First-principles data

Within r2SCAN on r2SCAN+rVV10 geometries, a surface Zn atom (bonded to 3 O, and to N of the adsorbate; 1.6 Å below the adsorbate-free surface's top heavy atom) beside reacted SiH3(NMe2) (split into C2H8NSi (on O and Zn) and H (on Ga)) on bare a-InGaZnO4 surface (surface concentration Γ = 0.86 nm⁻²) (remark: one small patch, and a learned potential made the glass; other products may be lower) is found to have a ground-state partial charge on Zn from Bader analysis of 1.28 e and a Bader charge on Zn in the core-hole state, including the charge of the hole of 1.86 e.